At the PBE level, Ag substituting for Cd in CdZn3SO3 (Pm) (under +1.5% of biaxial strain in the (001) plane (on the ordered crystal's own axes), 1 in 4) shows a total magnetic moment per cell of 1 μ_B and a max. atomic spin moment m_s of 0.265 μ_B.